CsKSiH₆ (space group F4̄3m); HSE06; calculated largest energy gap near the Fermi level 3.249 eV; calculated HOMO-LUMO gap 3.249 eV
Zr₅Pt (space group Cmmm); EAM (force field) (remark: doubtful: it relaxed to a cell whose proportions differ from the given one's by over 8%); average volume per atom 22.1 A^3/atom